First-principles data

According to r²SCAN, U3NaK4O12 [Im-3m] has a heat of formation of -2.81 eV/atom. According to r2SCAN+rVV10, LiTlTe2 [I-42d] has a heat of formation of -0.52 eV/atom. At the r2SCAN+rVV10 level, C12H12EuNaO12 [C222_1] shows a heat of formation of -0.94 eV/atom. At the r²SCAN level, In4Pt4Ba [P4_2/nmc] shows a heat of formation of -0.69 eV/atom. According to r2SCAN+U, Cs2V4O9 [P42/m] has a heat of formation of -2.49 eV/atom. At the r2SCAN+rVV10 level, SnBa5Cl5 [C2/m] shows a heat of formation of -2.16 eV/atom. According to r2SCAN+U, nickel gallate [Cm] has a heat of formation of -1.93 eV/atom. According to r²SCAN, ScCuNa2F7 [Pnma] has a heat of formation of -3.15 eV/atom.